At the HSE06 level, Al on B's site next to B on N's site in h-BN (space group P63/mmc) (at the measured lattice, charge +3, spin 1/2, about Cs symmetry, nucleus: B with 2 N at 1.40 to 1.43 Å, 3.01 Å from the atom with the most spin, mean of 2 alike) shows a ¹¹B nuclear quadrupole coupling eQV_zz/h of -3.57 MHz, a ηQ of 0.58, an integrated spin magnetization in the atom's Voronoi volume of 0.042 electrons, a s-orbital spin population in the atom's PAW sphere of -0.001 electrons and an integrated p spin density inside the atomic PAW sphere of 0.003 electrons.